r²SCAN predicts that neutral V_Si (next to 3 Ge and 1 Si) in Ge3Si5 (#121) (64 atoms/cell) has an average outward displacement of the defect's nearest neighbors of -0.155 Å and a maximum host-atom displacement of 0.222 Å.
r²SCAN gives neutral Mg_La in MgLaNi2Si2 (#164) (24 atoms/cell) an average outward displacement of the defect's nearest neighbors of -0.032 Å and a maximum host-atom displacement of 0.159 Å.
r²SCAN gives neutral V_O (4-fold site) in RuAgO3 (#47) (30 atoms/cell) an average outward displacement of the defect's nearest neighbors of -0.059 Å and a maximum host-atom displacement of 0.177 Å.
GGA-PBEsol gives neutral V_Cl in TlCdSbCl6 (#149) (27 atoms/cell) an average outward displacement of the defect's nearest neighbors of 0.079 Å and a maximum host-atom displacement of 0.453 Å.